Calculated properties

## V2WO6 (P4_2/mnm)
r2SCAN+U results
heat of formation: -2.42 eV per atom

## Pt7Cu3Al2 (C2/m)
r²SCAN results
heat of formation: -0.40 eV per atom

## Cs3B4C32 (P2/m)
r²SCAN results
heat of formation: -0.09 eV per atom

## Ta5Se2 (I4/mmm)
r2SCAN+D4 results
heat of formation: -0.47 eV per atom

## La16In14HfRuO48 (P-1)
r2SCANh results
heat of formation: -2.86 eV per atom

## Cs2NiTe3 (Cmcm)
r2SCAN+rVV10 results
heat of formation: -0.76 eV per atom

## Hg(HF)2(OH)F (P2_1/m)
r2SCAN+rVV10 results
heat of formation: -1.43 eV per atom

## Rb2GdScO4 (P-31m)
r2SCAN+rVV10 results
heat of formation: -2.95 eV per atom

## Ti2InAs2O (I4/mcm)
r²SCAN results
heat of formation: -1.22 eV per atom

## MgIn10Se10S6 (R3m)
r2SCAN+rVV10 results
heat of formation: -0.75 eV per atom

## Lu12Zr10GeSiO42 (Cm)
r²SCAN results
heat of formation: -3.58 eV per atom

## LaDyAl2O6 (R32)
r²SCAN results
heat of formation: -3.61 eV per atom

## FeNi3 (C2/m)
r²SCAN results
heat of formation: -0.11 eV per atom

## GeNbSe (P4/nmm)
r2SCAN+rVV10 results
heat of formation: -0.59 eV per atom

## Sc4AsS4 (I4/m)
r2SCAN+rVV10 results
heat of formation: -2.03 eV per atom

## Pd2PtAl6 (Immm)
r²SCAN results
heat of formation: -0.74 eV per atom